Computed values

Pu2C3-type Y2C3 (+2.25% biaxial strain parallel to (001), zero out-of-plane strain) was studied in DFT-PBEsol, where its DOS within ~0.4 eV of E_F equals 0.364 states/eV per atom, its E(ε) − E(0) equals 12.28 meV/atom and its mean in-plane stress (negative in compression) equals 6.617 GPa.
Within DFT (LDA), Al1 B1 Ga1 P3 in Cm is found to have a DOS within ~0.4 eV of E_F of 0.185 states/eV per atom.
Within AM05, Zr5TiN6 in Pmmm (-3% biaxial strain in the (001) plane, other dimensions held) is found to have a DOS within ~0.4 eV of E_F of 0.322 states/eV per atom.
Hf2 Nb1 O8 Zr1 in Pmm2 (biaxially strained by +2.4% in the (010) plane) was studied in PBEsol+SOC (remark: doubtful), where its DOS within ~0.4 eV of E_F equals 0.254 states/eV per atom.
Co3 Ni1 Si8 in C2/m was studied in DFT-r2SCAN, where its DOS within ~0.4 eV of E_F equals 0.262 states/eV per atom.
Within rev-vdW-DF2, Li7 Pb2 in Cmmm is found to have a DOS within ~0.4 eV of E_F of 0.209 states/eV per atom.
Pb5Ge7 in Cm (on the lattice of Sn5Ge7) was studied in DFT-r2SCAN, where its DOS within ~0.4 eV of E_F equals 0.386 states/eV per atom.
VTa2NbS8 in Pmmm (-3% biaxial strain in the (001) plane) was studied in DFT-r2SCAN, where its DOS within ~0.4 eV of E_F equals 0.430 states/eV per atom, its spin polarization P close to the Fermi level equals 21.32 % and its largest on-site spin moment equals 1.434 Bohr magnetons.
Within SCAN, CsCl-type MnHg in Pm-3m is found to have a DOS within ~0.4 eV of E_F of 0.453 states/eV per atom and a largest on-site spin moment of 4.183 Bohr magnetons. In experiments on it, the ordered moment is 3.7 μB (powder, for Mn, neutron diffraction).
Within DFT-r2SCAN, Cu5 In3 O4 in Cm (remark: doubtful: the average over energy may be far from the value at the Fermi level itself, and can even change the other way) is found to have a DOS within ~0.4 eV of E_F of 0.181 states/eV per atom.
Within DFT-PBEsol, Fe6 Ge3 Lu1 Si3 in P-6m2 (uniaxial ε_[0001] = +2.4%, ε_⊥ = 0) is found to have a DOS within ~0.4 eV of E_F of 0.794 states/eV per atom, a spin polarization P close to the Fermi level of -40.41 %, a largest on-site spin moment of 1.363 Bohr magnetons and a uniaxial stress σ (positive in tension) of 7.540 GPa.
Within revPBE, As3 In6 P1 Sb2 in P3m1 is found to have a DOS within ~0.4 eV of E_F of 0.471 states/eV per atom.
Within DFT (LDA), Cu8 Hf1 Sc3 in R3m is found to have a DOS within ~0.4 eV of E_F of 0.856 states/eV per atom.
C1 Hf4 N3 in Pmmm (pressurized to 3 GPa) was studied in DFT-PBEsol, where its DOS within ~0.4 eV of E_F equals 0.268 states/eV per atom.
Within LAK, Al2 C4 Mo3 Nb3 in P-3m1 (uniaxial ε_[11-20] = -1.5%, ε_⊥ = 0) is found to have a DOS within ~0.4 eV of E_F of 0.473 states/eV per atom, an E(ε) − E(0) of 3.865 meV/atom and a uniaxial stress σ (positive in tension) of -6.193 GPa.
Li1 Mn2 Te4 in Fd-3m was studied in DFT (LDA), where its DOS within ~0.4 eV of E_F equals 0.641 states/eV per atom, its spin polarization P close to the Fermi level equals 7.68 % and its largest on-site spin moment equals 3.299 Bohr magnetons.
Within DFT-PBEsol, Pt3In7 in Im-3m (remark: doubtful) is found to have a DOS within ~0.4 eV of E_F of 0.267 states/eV per atom.
Within PBE+D3(BJ), Ag1 O1 Sb1 Te1 in P3m1 (constrained to the AgSbOSe lattice) is found to have a DOS within ~0.4 eV of E_F of 0.375 states/eV per atom.
Within PW91, Re2 Se3 Te1 in P3m1 (constrained to the W2Se3Te lattice) is found to have a DOS within ~0.4 eV of E_F of 0.826 states/eV per atom and a largest on-site spin moment of 0.010 Bohr magnetons.
B1 Ni3 in Pnma (-1.2% strain applied along the [010] axis) was studied in DFT-PBEsol, where its DOS within ~0.4 eV of E_F equals 0.886 states/eV per atom, its E(ε) − E(0) equals 0.961 meV/atom and its uniaxial stress σ (positive in tension) equals -2.771 GPa.
Within DFT-PBEsol, MnFe2Co2Ni7 in Amm2 is found to have a DOS within ~0.4 eV of E_F of 0.914 states/eV per atom, a spin polarization P close to the Fermi level of -25.73 % and a largest on-site spin moment of 3.009 Bohr magnetons.
RuIrCu4Al6 in P2/m was studied in DFT (LDA), where its DOS within ~0.4 eV of E_F equals 0.353 states/eV per atom.
Al1 As1 Ga1 N1 in Pm was studied in r²SCAN+rVV10, where its DOS within ~0.4 eV of E_F equals 0.075 states/eV per atom.
Within DFT-PBE, Fe3 La1 Si2 in P6/mmm (ISPIN = 1) (remark: doubtful) is found to have a DOS within ~0.4 eV of E_F of 1.448 states/eV per atom.